Computed values

| formula | symmetry | system | method | result |
|---|---|---|---|---|
| FeRhCoSi | F-43m | - | OFR2 | density of states N(E) averaged over approximately EF ± 0.2 eV 1.104 states/eV per atom; average Fermi velocity 2.425 10⁵ m/s; spin polarisation near the Fermi level -67.14 %; largest single-site spin moment (m_max) 2.929 Bohr magnetons |
| Ag2In2SeS3 | C2 | (001) biaxial strain, ε = +0.5% | PBEsol | computed direct gap Eg,dir 0.161 eV |